Calculated properties

MACE-MPA-0 (machine-learned potential) gives Sc₂InN₃ (space group P4/mmm, No. 123) (+4.5% uniaxial strain along [001], other dimensions held) a strain energy of 19.75 meV atom⁻¹ and an axial stress under uniaxial loading (tensile positive) of 10.36 GPa.
PET-OMat-S+D3(BJ) (machine-learned potential) gives K₂NiAs₂ (space group Cmcm, No. 63) (+1.2% biaxial strain in the (100) plane) a strain energy of 1.649 meV atom⁻¹ and a mean in-plane stress σ_∥ (positive = tensile) of 0.853 GPa.
PBE+D3 predicts that MgAg2In (space group Fm-3m) (-3% uniaxial strain along [111]) (remark: doubtful) has a strain energy of 6.825 meV atom⁻¹.
PET-OMAD-S (machine-learned potential) predicts that ordered Al₀.₂₅Ga₀.₇₅P (space group P-43m, No. 215) (+1.5% biaxial strain in the (001) plane) has a strain energy of 3.311 meV atom⁻¹ and a mean in-plane stress σ_∥ (positive = tensile) of 1.739 GPa.